## monoclinic SnSi₇C₂ (Cm), neutral V_Si center (site 7 of 7), 30-atom cell, from the pure elements
HSE results
remark: doubtful: it includes the strain energy of another functional's geometry
defect formation energy: 2.61 eV

## tetragonal TaNb₂Si₂ (P4/mbm), neutral V_Ta center, 30-atom cell, from the pure elements
SevenNet-l3i5 (machine-learned potential) results
defect formation energy: 2.80 eV

## triclinic K₃TcC₄N₄O₂ (P-1), neutral V_K center (4-fold site), 28-atom cell, from the pure elements
r²SCAN results
defect formation energy: 5.03 eV

## monoclinic In₈Te₄Se₃S (Pm), neutral V_Te center (site 1 of 4), 32-atom cell, from the pure elements
LDA results
remark: doubtful: it includes the strain energy of another functional's geometry
defect formation energy: 2.04 eV

## monoclinic La₂Pt₈P (Cm), neutral V_Pt center (site 5 of 5), 33-atom cell, from the pure elements
PET-MAD-S 1.6 (machine-learned potential) results
defect formation energy: 1.75 eV

## rhombohedral Pt₂Cu₂Al (R-3m), neutral Cu_Al center, 35-atom cell, from the pure elements
MS-B86bl results
remark: doubtful: it includes the strain energy of another functional's geometry
defect formation energy: -0.13 eV

## Mg2RhAl4Ge2 (C2/m), neutral Ge vacancy, 36-atom cell, from the pure elements
GGA-PBEsol results
defect formation energy: 1.66 eV

## HfPtSe₂Te₂, neutral V_Hf center in a sheet, 36-atom cell, from the pure elements
GAM results
remark: doubtful: it includes the strain energy of another functional's geometry
defect formation energy: 3.00 eV

## CsB3H3 (Fm-3m), neutral B vacancy, 28-atom cell, from the pure elements
LDA results
remark: doubtful: it includes the strain energy of another functional's geometry
defect formation energy: 3.05 eV

## hexagonal CrN₂ (P6₃/mmc), neutral V_N center, 54-atom cell, N-rich
r²SCAN results
defect formation energy: 2.58 eV

## monoclinic YCo₃ (C2/m), neutral V_Co center (site 1 of 3), 36-atom cell, Y-rich
r²SCAN results
remark: doubtful
defect formation energy: 1.71 eV

## cubic MgRh₃B (Pm-3m), neutral Bᵢ center, 35-atom cell, from the pure elements
GGA-PBEsol results
defect formation energy: -0.66 eV

## monoclinic Cd₃ZnSSe₃ (Pm), neutral V_Se center (site 3 of 3), 32-atom cell, from the pure elements
HSE results
remark: doubtful: it includes the strain energy of another functional's geometry
defect formation energy: 2.49 eV

## triclinic Pb₄Cd₃SeTe₆ (P-1), neutral Hᵢ center, 28-atom cell, from the pure elements
HSE results
remark: doubtful: it includes the strain energy of another functional's geometry
defect formation energy: 1.35 eV

## Sb4Se3 (R-3m), neutral Se vacancy (3-fold site), 28-atom cell, Se-rich
r2SCAN+D3(BJ) results
defect formation energy: 1.83 eV

## TiNbGaC (P63mc), neutral Ga vacancy, 32-atom cell, from the pure elements
r²SCAN results
defect formation energy: 2.93 eV

## hexagonal Mg₁₄NbBi (P-6m2), neutral V_Mg center (next to 12 Mg), 48-atom cell, from the pure elements
vdW-DF2 results
remark: doubtful: it includes the strain energy of another functional's geometry
defect formation energy: 0.29 eV

## cubic Sc₄Os₇Ge₆ (Im-3m), neutral V_Os center (6-fold site), 34-atom cell, from the pure elements
GGA-PBEsol results
defect formation energy: 2.05 eV

## cubic NbFe₂ (Fd-3m), neutral Nb_Fe center, 24-atom cell, Fe-rich
BEEF-vdW results
remark: doubtful: it includes the strain energy of another functional's geometry
defect formation energy: 0.85 eV

## monoclinic Sr₂LuWO₆ (C2/m), neutral Oᵢ center, 30-atom cell, from the pure elements
GGA-PBEsol results
defect formation energy: -2.94 eV

## orthorhombic BaCaZnSe₃ (Cmcm), neutral V_Ba center, 36-atom cell, from the pure elements
r²SCAN results
defect formation energy: 7.24 eV

## orthorhombic Hf₃ZrO₈ (Amm2), neutral V_O center (site 4 of 6), 24-atom cell, from the pure elements
GGA-PBEsol results
defect formation energy: 6.18 eV

## rhombohedral Ga₇N₃As₄ (R3), neutral V_Ga center (site 3 of 3), 42-atom cell, from the pure elements
GGA-PBEsol results
defect formation energy: 3.03 eV

## tetragonal CrGa₃ (P4₂/mnm), neutral V_Ga center (2-fold site), 32-atom cell, Ga-rich
SCAN+rVV10 results
remark: doubtful: it includes the strain energy of another functional's geometry
defect formation energy: 2.20 eV